Calculated properties

1. zinc-blende GaAs [F-43m], Se_As–Mg_Ga, charge 0, atom: Mg with 3 As at 2.53 Å and 1 Se at 2.59 Å, part of the defect: HSE06 ΔSCF on r2SCAN geometries (remark: such values missed their lab check, which had only other elements; one k-point can split like atoms by about 0.3 eV; the frozen core may make Mg's shifts 10 to 20% too large) Mg 2p binding energy minus that of magnesium substituting for gallium in charge state -1 0.67 eV